Simulation summary

Crystal  Symmetry  Theory  Formation enthalpy [eV atom⁻¹]
MgCuIn  #194  GGA-PBEsol  -0.06
Cu2MgSnSe4  #121  r²SCAN+rVV10  -0.60